## oxygen on a monolayer of Pd on Ru(0001), after 30 L of O2 at 400 K
the mean of r2SCAN and BEEF-vdW results
differential E_ads(O) at final coverage: -0.765 eV
mean adsorption energy of oxygen: -0.759 eV

## P impurity occupying Si site 6 in the amorphous Ti0.50Si0.50 contact film on Si (sample 7, neighbouring atoms: 8 Ti and 2 Si)
PET-MAD (a learned potential, unrelaxed) results
segregation energy with respect to a bulk site: -0.424 eV

## B-on-Si defect in atomic layer 3 (site 1, next to 4 Si atoms) of the Si/amorphous Ti0.50Si0.50 junction, sample 27
a tunnelling model on r2SCAN (unrelaxed) results
log10 of the specific contact resistance in Ω cm²: -9.11

## oxygen adsorbed on a single atomic layer of rhodium on platinum (111) after a dose of 1000 langmuir of O2 at 250 kelvin
PET-MAD (a learned potential) results
differential E_ads(O) at final coverage: -1.89 eV
mean adsorption energy of oxygen: -2.75 eV